HSE06 hybrid DFT gives orthorhombic Hf2CrN in Immm, #71 (lattice fixed to that of Hf2TiN) (remark: without LO-TO splitting) a top zone-centre optical mode of 644 cm-1. PET-MAD-S 1.6 (machine-learned potential) predicts that Y2ZnSi2 in Immm has a lowest optical-branch frequency at the BZ center (negative for an imaginary mode) of 100.5 cm-1.